Computed values

With PBEsol (partly with r2SCAN force constants) + T-matrix and Boltzmann transport, we obtain for fluorine in an interstitial position in 3C-SiC (No. 216) (1E20 defects/cc, defect charge -1, free-carrier scattering off) (remark: the same calculation in r2SCAN missed its lab check on dopants that give free carriers; the defect's scattering is probably a little low; may not be converged in the phonon mesh) a drop in κ_lat at room temperature of 39 % and a defect contribution to the thermal resistivity at room temperature of 1.3 m K/kW.
Calculations on 3-atom nickel cluster on an unsupported MoS2 monolayer with one out of 16 upper-layer S atoms missing (lowest-energy structure found, unreacted with the surface) with r2SCAN+rVV10 (remark: this method missed its lab check) yield an energy per atom above the bulk-metal reference of 1.02 eV and an average energy per atom needed to remove all atoms of the cluster from the surface to vacuum as free atoms of 3.83 eV.
With DD-PBE0 on HSE06 geometries, we obtain for interstitial oxygen in m-HfO2 (charge -1, spin 1/2, about C1 symmetry, nucleus: O with 2 O at 2.03 to 2.30 Å and 3 Hf at 2.10 to 2.35 Å, part of the defect and with the most spin) (remark: this charge is never the stable one) an isotropic part of the ¹⁷O hyperfine tensor of -52.3 MHz, an axial component of the ¹⁷O hyperfine tensor, (A∥ − A_iso)/2 of -96.7 MHz, a ¹⁷O NQCC of -8.71 MHz and a spin-up minus spin-down electron count in the atom's Voronoi cell of 0.594 electrons.
Calculations on a freestanding 4.03 nm (111) film of Ag (No. 225) (17-monolayer film, J ∥ [10-1], 300 K) with r²SCAN (remark: not checked against measurements) yield a ballistic conductance per unit width of 46.3 G₀/nm, a ballistic Landauer conductance per cross-sectional area G/A of 0.890 ×10¹⁵ S/m², an area-normalized ballistic conductance relative to bulk of 0.981 and a conductivity ratio σ/σ_bulk assuming equal, constant relaxation times of 0.941.
With ωB97M-V//ωB97X-D3(BJ), we obtain for the gas-phase dissociation ZnEt(OSiMe3)⁻ → Zn(OSiMe3)⁻ + C2H5 (remark: not checked against measurements; the ion is at best metastable) a dissociation energy D_0 of 1.03 eV.
Calculations on the surface reaction WOCl4* + B* ⟶ WOCl3* + BCl* on the W(110) slab with harmonic transition-state theory on optB88-vdW//rev-vdW-DF2 (remark: the same calculation in rev-vdW-DF2 missed its lab check on barriers; the barrier may be far too high, as the path may not begin at the reactant's lowest pose) yield a log10 of the forward rate constant in s⁻¹ at 200 °C, per site at unit coverages of 5.9, a log10 of the forward rate constant in s⁻¹ at 300 °C, per site at unit coverages of 7.1, a log10 of the forward rate constant in s⁻¹ at 400 °C, per site at unit coverages of 7.9 and a 300 °C reverse rate constant per site at unit coverages, log10(k/s⁻¹) of 0.1.
With ωB97M-V//ωB97X-D3(BJ), we obtain for the gas-phase EI fragmentation pathway NbI5 + e⁻ → NbI4 + I⁺ + 2e⁻ (remark: not checked against measurements; far from the other functionals; includes a large, rough spin-orbit shift) a thermochemical reaction threshold ΔE(0 K) of 11.36 eV.
Calculations on AlHI2* dissociation to AlHI* + I* at the (110) surface of molybdenum with optB88-vdW//rev-vdW-DF2 (remark: the same calculation in rev-vdW-DF2 missed its lab check; a bond is so stretched that an adsorbate may be little more than its pieces) yield a forward activation barrier from the adsorbed reactant of 0.14 eV.
With LAK on r2SCAN geometries, we obtain for an H atom (neighbours Ga at 1.63 Å (which has 4 O), Zn at 1.80 Å (5 O); nearest O at 2.31 and 2.44 Å) at interstitial H (charge -1; as H on metal; nearest metals Ga at 1.6 Å, Zn at 1.8 Å, Zn at 2.8 Å, Ga at 2.9 Å and Ga at 2.9 Å) in a-GaZnO (Ga:Zn = 1:2) (remark: such values missed their lab check, which had only other elements; a learned potential made the glass; usually not the lowest form at this charge) an electric quadrupole coupling constant C_Q of the ²H nucleus of 0.061 MHz and an asymmetry η_Q of the quadrupole coupling tensor of 0.50.
Calculations on the gas-phase dissociation OiPr⁻ → Me2CO + H⁻ (parent molecule: isopropoxyl radical) with ωB97M-V//ωB97X-D3(BJ) (remark: not checked against measurements) yield a dissociation energy D_0 of 1.42 eV.
Calculations on the reaction H2* + F* → HF* + H* on Si/Ti-terminated C54-TiSi2(131) (axes a < b < c) with harmonic transition-state theory on rev-vdW-DF2 (remark: this method missed its lab check on barriers) yield a log10 of the forward rate constant in s⁻¹ at 200 °C, per site at unit coverages of -4.0, a log10 of the forward rate constant in s⁻¹ at 300 °C, per site at unit coverages of -1.3, a log10 of the forward rate constant in s⁻¹ at 400 °C, per site at unit coverages of 0.6 and a 300 °C reverse rate constant per site at unit coverages, log10(k/s⁻¹) of 11.4.
Calculations on gaseous SiCl4(NHMe2) (name: tetrachloro(dimethylamine)silicon) with ωB97M-V//ωB97X-D3(BJ) yield a chlorine 3p content of the orbital vacated by vertical electron removal of 99 % and an RMS radius of the orbital vacated by vertical ionization of 1.9 Å.
With HSE06, we obtain for substitutional nickel in diamond (C) (overall spin moment 3 μB when the defect charge is -1, 2 μB when it is -2) a mass-weighted displacement ΔQ between charge states -1 and -2 of 0.93 amu^½ Å and a max. atomic displacement, -1/-2 of 0.10 Å.
Calculations on carbon on the oxygen site in zincite (ZnO) (charge +1, spin 3/2, about C3v symmetry, nucleus: Zn with 4 O at 1.96 to 1.98 Å, 3.8 Å from the atom with the most spin, mean of 3 alike) with DD-PBE0 on HSE06 geometries (remark: this charge is never the stable one; the isotropic part lacks core polarization) yield an isotropic hyperfine coupling constant of ⁶⁷Zn of -0.73 MHz and a Zn-67 anisotropic HFCC A_dip (A∥ = A_iso + 2A_dip) of 0.06 MHz.
Calculations on the dissociation of adsorbed O2 into 2 O adatoms on Si-terminated tetragonal MoSi2(112) at an initial O coverage of 7.3 nm⁻² (cell cross-section 1.24 nm^2) with harmonic transition-state theory on r2SCAN+rVV10//rev-vdW-DF2 (remark: the same calculation in rev-vdW-DF2 missed its lab check on clean surfaces' barriers; the surface itself rearranges; the layer rearranges into a lower form than its reference; the layer has a lower arrangement that the search missed; counts from the reactant's rearranged layer; the top may be too high, as its layer is in a higher form than the reactant's; may include a further rebuilding of the surface) yield a 300 °C reverse rate constant per site at unit coverages, log10(k/s⁻¹) of -45.6.
Calculations on a shorted capacitor of polar (Pca21) Hf0.5Zr0.5O2 (001) on Ti-ended TiN(111) and under W(110) (8 cation planes thick, ordered alloy, rock-salt TiN and bcc W strained to fit the film, abrupt single-domain model, polarization counted from cubic fluorite, polarized away from the top interface) with LDA on r2SCAN+rVV10 geometries (remark: not checked against measurements; the film became distorted at an interface) yield an electric field in the film perpendicular to the interfaces (positive in the polarisation direction) of -3.9 MV/cm.